Simulation summary

FeNi2Al4 [I4/mmm] by r2SCAN-L -> volume 13.2 Å³ per atom